[DFT (r2SCAN)] tetragonal CdHg2 in I4/mmm, tetragonal: interband ε_2 at 3 eV = 12, interband ε_2 at 5 eV = 1.6
[r2SCAN+U] triclinic BaFeH2O11P3 in P1, triclinic: average Bader charge of Ba = 1.73 e, average Bader charge of Fe = 2.07 e, average Bader charge of H = 0.67 e, average Bader charge of P = 3.88 e, average Bader charge of O = -1.53 e
[DFT (r2SCAN)] monoclinic CoLa4Ru in P21/c, monoclinic: average volume per atom = 31.1 Å3/atom
[r2SCAN+U] monoclinic BrMnO4Tc in C2/m, monoclinic: m_e* (⊥ bc) = 6.1 m0, electron effective mass along [010] = 9.4 m0, m_e* along c = 13 m0
[DFT (r2SCAN)] hexagonal In3Mg3PtRh2 in P-62m, hexagonal: σ_abs/V for a small spherical nanoparticle in water at λ = 400–700 nm = 20 μm²/μm³, σ_abs/V for a small spherical nanoparticle in water at λ = 700–1350 nm = 5.5 μm²/μm³
[hybrid DFT (HSE06)] triclinic AgF6Li2Pd in P1, triclinic: max. abs. magnetic moment per Pd atom (within atomic spheres) = 0.62 μ_B, max. abs. magnetic moment per F atom (within atomic spheres) = 0.11 μ_B
[DFT (r2SCAN)] orthorhombic FeGa6Rh5 in Immm, orthorhombic: Fe 3d projected DOS at the Fermi level (states/eV per Fe atom) = 0.56, Rh 4d projected DOS at the Fermi level (states/eV per Rh atom) = 0.23, Ga 4s projected DOS at the Fermi level (states/eV per Ga atom) = 0.027, Ga 4p projected DOS at the Fermi level (states/eV per Ga atom) = 0.097
[r2SCAN+rVV10] monoclinic Cl6GdSc in C2, monoclinic: m*_DOS,h = 1.8 m0, hole effective density of states (Nv) at 300 K = 6.3e+19 per cm³, spacing between the uppermost valence band and the next one of like spin = 0.14 eV, energy offset to the valence-band maximum of the other spin channel = 0.12 eV
[DFT (r2SCAN)] tetragonal Ni15Si4Zn in P4/mmm, tetragonal: (ρλ)_max (worst transport axis) = 43.2 ×10⁻¹⁶ Ω m², charge-current spin polarization P_j = 20 %
[DFT (r2SCAN)] CuCrHfS4 in P2: average Bader volume of Cu = 12.4 Å^3, average Bader volume of Cr = 9.7 Å^3, average Bader volume of Hf = 12.0 Å^3, average Bader volume of S = 23.9 Å^3
[DFT (r2SCAN)] CmFePO in P4/nmm: DOS at the Fermi level = 0.035 per eV per atom
[DFT (r2SCAN)] Ti2Ta4W3 in P-3m1: (ρλ)_max (worst transport axis) = 10.9 ×10⁻¹⁶ Ω m²
[DFT (r2SCAN)] ScCo3Si7 in R-3c: real part of the dielectric constant at a wavelength of 633 nm = 21, imaginary part of the dielectric function at 633 nm = 25
[r2SCAN+rVV10] Ba2CaInTe5 in Cmc21: electric field gradient (EFG) V_zz at calcium nuclei = 0.68 ×10²¹ V/m², asymmetry parameter of the electric field gradient at Ca = 0.04, magnitude of the Ca quadrupole coupling constant = 0.673 MHz, max. NQR freq. (Ca) = 0.144 MHz, electric field gradient (EFG) V_zz at indium nuclei = -6.19 ×10²¹ V/m², asymmetry parameter of the electric field gradient at In = 0.74
[DFT (r2SCAN)] triclinic Ag4Au7Ga in P-1, triclinic: (ρλ)_max (worst transport axis) = 19.8 ×10⁻¹⁶ Ω m²
[r2SCAN+U] orthorhombic BiCdFeO4 in Cmcm, orthorhombic: average volume per atom = 14.8 Å3/atom
[DFT (r2SCAN)] monoclinic Al9CaFe3 in C2/m, monoclinic: (ρλ)_max (worst transport axis) = 26.9 ×10⁻¹⁶ Ω m², charge-current spin polarization P_j = 44 %
[r2SCAN+rVV10] triclinic C19H20INO3 in P1, triclinic: E_hull = 180 meV atom⁻¹, cohesive energy per atom = 4.91 eV atom⁻¹, mass per unit volume = 1.70 g/cm³, formation energy with SOC = -0.179 eV atom⁻¹
[DFT (r2SCAN)] triclinic CuF8KLi2 in P-1, triclinic: enthalpy of formation = -2.12 eV atom⁻¹
[DFT (r2SCAN)] Pt12CuSn3 in P4/mmm: N(E_F) with SOC = 0.55 per eV per atom
[DFT (r2SCAN)] Rh4Zn3Si in R-3m: average volume per atom = 13.0 Å3/atom
[DFT (r2SCAN)] Sc6NiGa5 in Cmmm: magnetic moment = 0.10 μB/atom
[r2SCAN+U+rVV10] monoclinic Cl6CsV2 in C2/m, monoclinic: minimum V–Cl interatomic distance = 2.43 Å, minimum Cs–Cl interatomic distance = 3.41 Å
[DFT (r2SCAN)] Ta12Sn3Bi in Pmmm: unscreened Drude plasma energy = 3.39 eV, lowest plasmon energy = 19.53 eV, solar absorptance at zero transmittance = 44 %, luminous transmittance of a 10 nm thick film = 17 %, width of the hyperbolic region = 0.00 eV, average interband ε₂ between 800 and 2500 nm = 33
[DFT (r2SCAN)] Zn5Al2 in P4/mbm: enthalpy of formation = 0.08 eV atom⁻¹
[r2SCAN+U] CuZnNiF6 in P42nm: magnetic moment = 0.11 μB/atom
[r2SCAN+U+rVV10] trigonal Br9CaMn2Rb3 in P-3m1, trigonal: ⟨μ_spin(Mn)⟩ including induced moments = 5 μ_B
[r2SCAN+U+rVV10 shifted to the HSE06 gap] monoclinic AtBr5V2 in C2, monoclinic: n_∞ = 2.21, ε_inf = 4.90, refractive index at 589 nm = 2.34, long-wavelength birefringence = 0.228, birefringence at 589 nm = 0.746, threshold energy for direct absorption of 1 per micrometer = 1.98 eV
[r2SCAN shifted to the HSE06 gap] orthorhombic N4Sm2U in Pbam, orthorhombic (remark: 4f levels left out): computed onset energy in excess of the band gap E_g = 0.46 eV, threshold energy for direct absorption of 10 per micrometer = 3.12 eV, α_direct at λ = 589 nm = 0.00 per μm, ideal solar conversion efficiency of a 0.5 micron thick PV cell without phonon-assisted absorption = 5.5 %
[DFT (r2SCAN)] hexagonal CuGa3Sn2Y3 in P-62m, hexagonal: real part of the dielectric constant at a wavelength of 633 nm = 7.8, imaginary part of the dielectric function at 633 nm = 23
[r2SCAN+U] orthorhombic CoF5Fe in Immm, orthorhombic: enthalpy of formation = -2.44 eV atom⁻¹
[r2SCAN+rVV10] C4H6ClN3O5 in Pca21: m_e* along c = 4.0 m0, electron effective mass along [010] = 6.5 m0